First-principles data

r2SCAN with HSE06 band edges gives the Hf₅Si₃–Si (110) interface, with interfacial Te (remark: this method failed its lab check) an electron barrier of 0.17 eV and a hole barrier of 0.94 eV.
r2SCAN with HSE06 band edges predicts that CaIr on amorphous SiO2 (remark: a learned potential made the glass; doubtful) has a hole barrier of 6.184 eV.
r2SCAN+rVV10 gives the hexagonal WC (112̄0)/hexagonal Cr₂AlC (0001) interface a work of separation of 5.78 J/m², a shortest distance across of 2.23 Å and a contact potential of 0.02 eV.
r2SCAN+rVV10 with HSE06 band edges gives the orthorhombic SiS₂ (100)/cubic HfO₂ (111) heterojunction a valence offset (film less substrate) of 0.89 eV and a conduction offset (film less substrate) of -0.66 eV.
r2SCAN+rVV10 with HSE06 band edges predicts that the rhombohedral RbErO₂ (101̄4)/orthorhombic SnS (100) heterojunction (remark: 4f levels left out) has a valence offset (film less substrate) of -2.11 eV and a conduction offset (film less substrate) of 1.75 eV.
r2SCAN+rVV10 predicts that Rh (001) on top of Ti-ended PbTiO₃ (100) (tetragonal perovskite type) (remark: this method failed a lab check: a work of adhesion's change between two substrates) has a work of separation of 1.86 J/m², a work of adhesion (at most twice the metal's surface energy) of 1.86 J/m² and a contact angle of 113 degrees.
r²SCAN predicts that the IrSi–N-terminated diamond (110) interface has an interface energy of 6.83 J/m².
r2SCAN+rVV10 predicts that Ti (0001) on top of TiSi (001) (FeB type) (remark: this method failed its lab check) has a work of separation of 4.32 J/m² and a work of adhesion (at most twice the metal's surface energy) of 4.32 J/m².